With rSCAN, we obtain for a neutral Zr vacancy in zirconium(III) nitride [No. 194] (biaxially strained by +1.5% in the (0001) plane, supercell of 36 atoms, zirconium-rich) (remark: doubtful: it includes the strain energy of another functional's geometry) a defect formation enthalpy ΔH_f of 4.33 eV.

Calculations on a neutral As vacancy (next to 4 Ga) in Ga4AlAs5 [I-4] (40-atom cell, from the pure elements) with AM05 (remark: doubtful: it includes the strain energy of another functional's geometry) yield a defect formation enthalpy ΔH_f of 3.40 eV.

With PET-MAD-S 1.6 (machine-learned potential), we obtain for a neutral W-on-Mo antisite defect in a sheet of Mo1 S4 W1 (36-atom host supercell, chemical potentials taken from the elemental phases) a defect formation enthalpy ΔH_f of 0.21 eV.

Calculations on a neutral Si vacancy (site 7 of 8) in Si4 Sn1 [No. 8] (30-atom simulation cell, Si-rich chemical potentials) with PBE (remark: doubtful: it includes the strain energy of another functional's geometry) yield a defect formation enthalpy ΔH_f of 1.22 eV.

With MACE-MPA-0 (machine-learned potential), we obtain for neutral interstitial Au in Au2 Sr1 [No. 191] (36-atom simulation cell, Sr-rich chemical potentials) a defect formation enthalpy ΔH_f of 1.64 eV.

With PBE, we obtain for a neutral Al vacancy in Hf2AuAl3 [R-3m] (24-atom cell, from the pure elements) (remark: doubtful: it includes the strain energy of another functional's geometry) a defect formation enthalpy ΔH_f of 2.13 eV.

With PET-OMat-S+D3(BJ) (machine-learned potential), we obtain for a neutral C vacancy (next to 1 Si and 3 Ti) in C2 Si1 Ti1 [No. 156] (36-atom host supercell, chemical potentials taken from the elemental phases) a defect formation enthalpy ΔH_f of 0.22 eV.

With PBE+D4, we obtain for a neutral In-on-As antisite in InAs [Imm2] (under +2.25% of biaxial strain in the (110) plane, 32-atom cell, As-rich) (remark: doubtful: it includes the strain energy of another functional's geometry) a defect formation enthalpy ΔH_f of 2.01 eV.

With PBEsol, we obtain for a neutral Ti-on-Al antisite defect (site 5 of 5) in Al4 Cu1 Ti1 [No. 65] (24-atom host supercell, chemical potentials taken from the elemental phases) a defect formation enthalpy ΔH_f of 0.64 eV.

With r2SCAN, we obtain for a neutral Ni vacancy (4-fold site) in dinickel phosphide [No. 157] (27-atom simulation cell, P-rich chemical potentials) (remark: doubtful: it includes the strain energy of another functional's geometry) a defect formation enthalpy ΔH_f of 0.27 eV.

With MACE-MPA-0 (machine-learned potential), we obtain for a neutral Ag vacancy in Li3Ag [Fm-3m] (32-atom cell, Ag-rich) a defect formation enthalpy ΔH_f of 0.99 eV.

With r2SCAN, we obtain for a neutral Al-on-Ga antisite (site 6 of 7) in Ga7AlP8 [P3m1] (48-atom cell, from the pure elements) (remark: doubtful: it includes the strain energy of another functional's geometry) a defect formation enthalpy ΔH_f of -0.49 eV.

Calculations on a neutral vanadium vacancy in Pt1 Si1 V1 [No. 216] (24-atom host supercell, chemical potentials taken from the elemental phases) with PBEsol yield a defect formation enthalpy ΔH_f of 0.14 eV.

Calculations on a neutral S vacancy (site 6 of 7) in Mo3 Re1 S7 Te1 [No. 156] (36-atom host supercell, chemical potentials taken from the elemental phases) with r2SCAN+rVV10 yield a defect formation enthalpy ΔH_f of 3.28 eV.

Calculations on a neutral S vacancy in erniggliite (Tl2As2SnS6) (33-atom host supercell, chemical potentials taken from the elemental phases) with MACE-MPA-0 (machine-learned potential) yield a defect formation enthalpy ΔH_f of 1.02 eV.

With r2SCAN, we obtain for a neutral Cu interstitial in Al3 As1 P2 [No. 156] (24-atom host supercell, chemical potentials taken from the elemental phases) (remark: doubtful: it includes the strain energy of another functional's geometry) a defect formation enthalpy ΔH_f of 2.02 eV.

Experimentally, Li (bcc, Im-3m) has a vacancy formation energy of 0.48 eV. With PBEsol, we obtain for a neutral monovacancy in elemental lithium [No. 166] ((111) biaxial strain ε = +2%, 36-atom cell, relative to the pure elements) a defect formation enthalpy ΔH_f of 0.64 eV.

With r2SCAN, we obtain for a neutral Sb vacancy (next to 3 Al and 1 Ga) in Al4 Ga1 Sb5 [No. 8] (50-atom host supercell, chemical potentials taken from the elemental phases) (remark: doubtful) a defect formation enthalpy ΔH_f of 3.96 eV.

With r2SCAN, we obtain for a neutral S-on-Te antisite defect (site 1 of 3) in a sheet of Bi1 S3 Sb3 Te3 (20-atom host supercell, chemical potentials taken from the elemental phases) a defect formation enthalpy ΔH_f of -0.14 eV.

Calculations on a neutral Ge vacancy in tetragonal germanium disulphide [No. 122] (30-atom simulation cell, Ge-rich chemical potentials) with PBEsol yield a defect formation enthalpy ΔH_f of 2.42 eV.

Calculations on a neutral Al vacancy (site 1 of 3) in Al3 Ga1 O6 [No. 146] (40-atom host supercell, chemical potentials taken from the elemental phases) with MACE-MPA-0 (machine-learned potential) yield a defect formation enthalpy ΔH_f of 11.93 eV.

With LDA, we obtain for a neutral N vacancy (next to 2 Sc and 4 Y) in N2 Sc1 Y1 [No. 2] (24-atom host supercell, chemical potentials taken from the elemental phases) a defect formation enthalpy ΔH_f of 3.88 eV.

Calculations on a neutral Nb vacancy in Nb1 O5 Ta1 [No. 6] (28-atom host supercell, chemical potentials taken from the elemental phases) with PBE (remark: doubtful: it includes the strain energy of another functional's geometry) yield a defect formation enthalpy ΔH_f of 14.95 eV.

With LDA, we obtain for a neutral Si vacancy in Co3 Ni1 Si8 [No. 221] (24-atom host supercell, chemical potentials taken from the elemental phases) a defect formation enthalpy ΔH_f of 2.75 eV.

With MACE-MPA-0 (machine-learned potential), we obtain for a neutral Ga-on-Sc antisite in ScInGa2Se6 [P-3m1] (40-atom cell, from the pure elements) a defect formation enthalpy ΔH_f of 1.49 eV.

Calculations on a neutral S vacancy (next to 3 W) in WVS4 [P-6m2] (24-atom cell, from the pure elements) with PBE+D3(BJ) yield a defect formation enthalpy ΔH_f of 3.47 eV.

With PET-OMat-S+D3(BJ) (machine-learned potential), we obtain for a neutral In-on-Al antisite defect in Al1 In2 N5 Sc2 [No. 160] (40-atom host supercell, chemical potentials taken from the elemental phases) a defect formation enthalpy ΔH_f of 2.91 eV.

Calculations on a neutral Se vacancy in 2H-tungsten(IV) selenide (biaxially strained by +0.8% in the (0001) plane, supercell of 24 atoms, selenium-rich) with SevenNet-l3i5+D3(BJ) (machine-learned potential) yield a defect formation enthalpy ΔH_f of 2.82 eV.

Calculations on a neutral H interstitial in rock-salt lead monoselenide (32-atom host supercell, chemical potentials taken from the elemental phases) with PBEsol (remark: doubtful) yield a defect formation enthalpy ΔH_f of 1.29 eV.

With r2SCAN, we obtain for a neutral N vacancy (site 3 of 4) in Ge3 N8 Si3 [No. 44] (28-atom host supercell, chemical potentials taken from the elemental phases) (remark: doubtful: it includes the strain energy of another functional's geometry) a defect formation enthalpy ΔH_f of 4.65 eV.

With MACE-MPA-0 (machine-learned potential), we obtain for a neutral Cu vacancy in Cu1 K1 Nb2 O6 [No. 155] (40-atom host supercell, chemical potentials taken from the elemental phases) a defect formation enthalpy ΔH_f of -1.20 eV.

Calculations on neutral interstitial Mo in Mo3 Re1 S8 [No. 25] (24-atom host supercell, chemical potentials taken from the elemental phases) with LDA (remark: doubtful: it includes the strain energy of another functional's geometry) yield a defect formation enthalpy ΔH_f of 1.49 eV.